{"formula": "cubic Pt3Bi2Se2", "sg": "I2_13", "case": "Pd atom occupying a Pt lattice site (PdPt), 1 out of 12", "xc": "PBEsol", "density of states within about 0.4 eV of the Fermi level [states/eV per atom]": 0.272}